{"formula": "monoclinic HfO2", "case": "copper–carbon complex (Cu_i–C_O), charge 0, spin 1/2, on the O site with 4 Hf at a mean 2.20 Å, about C1 symmetry, nucleus: O with 3 Hf at 2.04 to 2.14 Å, 2.65 Å from the atom with the most spin", "xc": "hybrid DFT (HSE06)", "¹⁷O hyperfine coupling (A_xx + A_yy + A_zz)/3 [MHz]": -9.73, "A_dip(¹⁷O) (A∥ = A_iso + 2A_dip) [MHz]": -5.19, "C_Q(¹⁷O) [MHz]": 0.90, "quadrupole asymmetry parameter": 0.37, "∫(ρ↑ − ρ↓) dV over the atom's Voronoi cell [electrons]": 0.032, "s-projected spin magnetization within the atom's PAW sphere [electrons]": 0.001}
{"formula": "α-cristobalite SiO2(101) with 4.9 single silanols per nm²", "case": "S atom (in C2H7NSSb; bonded to H and Sb) of the adsorbed product of the step O-Sb(NMe2)2* + H2S → O-Sb(NMe2)(SH)* + HNMe2 (earlier: Sb(NMe2)3 binds at O-H and loses NMe2 as HNMe2), coverage 0.61 per nm²", "xc": "r2SCAN on r2SCAN+rVV10 geometries", "remark": "the product may have lower forms", "Q_Bader of S (ground state) [e]": -0.39}